Simulation summary

r2SCAN gives Ti4Co5Si4 (space group P-43m) a largest atomic moment of 1.19 μB, a magnetisation of 0.17 T, a size of the spin polarisation at Fermi level of 24 % and a lead of parallel spins over the best other order of 97 meV per magnetic atom.